Compound  Space group  Case  Method  Remark  net magnetization [Bohr magnetons per atom]  observed
Cr2SSe  No. 99  -  rev-vdW-DF2  doubtful  0.16  -
face-centered cubic Co  -  -1.2% biaxial strain in the (001) plane  DFT-PBE  -  1.67  unstrained Co (close-packed cubic, Fm-3m): saturation moment per atom = 1.7 μB
AlNbCo6  P4/mmm  -  DFT (LDA)  -  0.15  -
rutile MoO2  -  +3.6% uniaxial strain along [001]  DFT-r2SCAN  -  0.67  -